We ran PET-OMat-S (machine-learned potential) on PtCo3SnS2 (platinum cobalt tin sulfide) (space group R-3m, rhombohedral) (-1.6% uniaxial strain along [0001]) and found that its strain energy is 1.894 meV/atom and its axial stress under uniaxial loading (tensile positive) is -2.509 GPa.
When chalcopyrite cadmium germanium arsenide (+1.5% biaxial strain in the (001) plane, other dimensions held) is calculated with DFT-PBEsol, the strain energy is 4.473 meV/atom and the mean biaxial stress (tension positive) is 1.935 GPa.
When fluorite-type nickel disilicide (+3% biaxial strain in the (110) plane) is calculated with MACE-MPA-0 (machine-learned potential), the strain energy is 14.83 meV/atom and the mean biaxial stress (tension positive) is 5.609 GPa.
We ran PET-OMAD-S (machine-learned potential) on Mg3Cd2O5 (magnesium cadmium oxide) (space group I4/mmm, tetragonal) (-1.2% biaxial strain in the (100) plane) and found that its strain energy is 2.897 meV/atom and its mean biaxial stress (tension positive) is -3.506 GPa.
When BAlN2 (space group P-4m2) (-1.5% biaxial strain in the (001) plane, other dimensions held) is calculated with PET-OMAD-S (machine-learned potential), the strain energy is 6.904 meV/atom and the mean biaxial stress (tension positive) is -9.422 GPa.
We ran MACE-MPA-0 (machine-learned potential) on HfZrMo2C4 (space group C2/m) (-1.6% biaxial strain in the (001) plane) and found that its strain energy is 11.66 meV/atom and its mean biaxial stress (tension positive) is -10.45 GPa.
We ran PET-OMat-S+D3(BJ) (machine-learned potential) on In4GaP5 (space group Cm) (-1.5% biaxial strain in the (010) plane) and found that its strain energy is 4.386 meV/atom and its mean biaxial stress (tension positive) is -1.985 GPa.
We ran PET-OMAD-S+D3(BJ) (machine-learned potential) on Hg2Cd2STe3 (space group Pm, monoclinic) (-2.4% biaxial strain in the (100) plane) and found that its strain energy is 3.912 meV/atom and its mean biaxial stress (tension positive) is -0.860 GPa.
We ran PET-MAD-S 1.6+D3(BJ) (machine-learned potential) on ZnSiO3 (space group C2/m) (+3% uniaxial strain along [010], other dimensions held) and found that its strain energy is 9.013 meV/atom and its axial stress under uniaxial loading (tensile positive) is 9.958 GPa.
We ran MACE-MPA-0 (machine-learned potential) on PtCo3Si4 (platinum cobalt silicide) (space group Amm2, orthorhombic) (+0.5% biaxial strain in the (010) plane) and found that its strain energy is 0.365 meV/atom and its mean biaxial stress (tension positive) is 0.978 GPa.
We ran PET-OMAD-S (machine-learned potential) on GeSi2O6 (space group C2, monoclinic) (-1.6% biaxial strain in the (001) plane) and found that its strain energy is 1.611 meV/atom and its mean biaxial stress (tension positive) is -1.242 GPa.
When an ultrathin sheet of carbon (-1% biaxial strain in its plane) is calculated with LCBOP (force field), the strain energy is 6.887 meV/atom and the average in-plane stress (tensile positive) is -4.342 N/m.
When t-selenium (+1% biaxial strain in the (0001) plane, other dimensions held) is calculated with PBE+D3(BJ), the strain energy is 0.532 meV/atom and the mean biaxial stress (tension positive) is 0.409 GPa.
When WMo3Se8 (tungsten molybdenum selenide) (space group P-6m2, hexagonal) (+4.5% shear strain between [0001] and [11-20]) is calculated with PET-MAD-S 1.6+D3(BJ) (machine-learned potential), the strain energy is 1.115 meV/atom and the shear stress τ is 0.139 GPa.
We ran GFN1-xTB (tight binding) on a sheet of Ti2S3Se (+2% uniaxial strain along a shortest lattice vector, other dimensions held) and found that its strain energy is 2.266 meV/atom and its uniaxial stress as force per unit width (positive for tension) is 1.061 N/m.
When skutterudite cobalt triantimonide (+1.5% uniaxial strain along [111]) is calculated with MACE-MPA-0 (machine-learned potential), the strain energy is 2.048 meV/atom and the axial stress under uniaxial loading (tensile positive) is 1.844 GPa.
We ran MACE-MPA-0 (machine-learned potential) on β-gallium nitride (+2.25% uniaxial strain along [001], other dimensions held) and found that its strain energy is 4.168 meV/atom and its axial stress under uniaxial loading (tensile positive) is 5.134 GPa.
When CoCu (space group P-6m2) (+1.6% biaxial strain in the (10-10) plane) is calculated with MEAM (force field), the strain energy is 5.070 meV/atom and the mean biaxial stress (tension positive) is 4.259 GPa.
When intermetallic Fe2CuNi5 (space group Pmmm, orthorhombic) (+1% biaxial strain in the (001) plane) is calculated with MACE-MPA-0 (machine-learned potential), the strain energy is 1.781 meV/atom and the mean biaxial stress (tension positive) is 2.458 GPa.
We ran DFT (LDA) on AlIn2P2Sb (space group I-4m2, tetragonal) (-0.75% biaxial strain in the (001) plane) and found that its strain energy is 0.820 meV/atom and its mean biaxial stress (tension positive) is -0.688 GPa.
We ran PET-OMat-S (machine-learned potential) on intermetallic Ti2Nb2CoRu3 (space group Fmmm, orthorhombic) (-2.25% biaxial strain in the (100) plane) and found that its strain energy is 11.92 meV/atom and its mean biaxial stress (tension positive) is -5.226 GPa.
We ran Vashishta (force field) on silica (space group I-4m2, tetragonal) (-0.75% biaxial strain in the (100) plane) and found that its strain energy is 0.373 meV/atom and its mean biaxial stress (tension positive) is -0.396 GPa.
We ran DFT-PBE on Ba2SnTiO6 (space group P4/mmm) (+1% biaxial strain in the (110) plane) and found that its strain energy is 2.449 meV/atom and its mean biaxial stress (tension positive) is 3.007 GPa.
We ran MACE-MPA-0+D3(BJ) (machine-learned potential) on RbKCu2O4 (rubidium potassium copper oxide) (space group Amm2, orthorhombic) (+1.6% biaxial strain in the (001) plane) (remark: doubtful: it relaxed to a cell whose proportions differ from the given one's by over 8%) and found that its strain energy is 2.646 meV/atom and its mean biaxial stress (tension positive) is 1.450 GPa.